Simulation summary

Within r2SCAN+rVV10, an isolated Mn adatom on Cu(100) (no reaction with the surface) (remark: this method missed its lab check) is found to have a −E<sub>ads</sub>, relative to the free atom (positive for stable adsorption) of 2.82 eV.
a single Ti adatom on the bare wurtzite ZnO(10-10) surface (reactive adsorption included) was studied in PBEsol (remark: the same calculation in r2SCAN+rVV10 missed its lab check; may include a change of the surface itself; an atom lies within the surface; it reacts with the surface, and a lower structure may well be missing), where its −E<sub>ads</sub>, relative to the free atom (positive for stable adsorption) equals 8.59 eV.
Co_1 on bare monoclinic WO<sub>3</sub>(001) (no reaction with the surface) was studied in rev-vdW-DF2 (remark: the same calculation in r2SCAN+rVV10 missed its lab check; may include a change of the surface itself; an atom lies within the surface), where its −E<sub>ads</sub>, relative to the free atom (positive for stable adsorption) equals 3.71 eV.
Within HSE06+D3(BJ)//r2SCAN+rVV10, a single Ti adatom on Si(100)-(2×1):H (1 H per Si dimer atom) (reactive adsorption included) (remark: the same calculation in r2SCAN+rVV10 missed its lab check; an atom lies within the surface; it reacts with the surface, and a lower structure may well be missing) is found to have a −E<sub>ads</sub>, relative to the free atom (positive for stable adsorption) of 3.23 eV.
Within HSE06+D3(BJ)//r2SCAN+rVV10, a single Fe adatom on bare rutile TiO2(110) (no reaction with the surface) (remark: the same calculation in r2SCAN+rVV10 missed its lab check; the program warned about an electronic state; depends on the slab's thickness) is found to have a −E<sub>ads</sub>, relative to the free atom (positive for stable adsorption) of 2.05 eV.
an isolated Sb adatom on Rh(111) (no reaction with the surface) was studied in r2SCAN+rVV10 (remark: this method missed its lab check; the slab's magnetism may be an artefact), where its −E<sub>ads</sub>, relative to the free atom (positive for stable adsorption) equals 4.77 eV.
a single Sb adatom on bare GaAs(110) (unreacted with the surface) was studied in rev-vdW-DF2 (remark: the same calculation in r2SCAN+rVV10 missed its lab check), where its −E<sub>ads</sub>, relative to the free atom (positive for stable adsorption) equals 2.10 eV.
Within PBEsol, a single Zn adatom on graphene (unreacted with the surface) (remark: the same calculation in r2SCAN+rVV10 missed its lab check) is found to have a −E<sub>ads</sub>, relative to the free atom (positive for stable adsorption) of 0.05 eV.